- K$_{2}$ThGeSeS$_{3}$ in No. 6, same cell size and shape as K$_{2}$ThSnSeS$_{3}$: HLE17 computed band gap 2.08 eV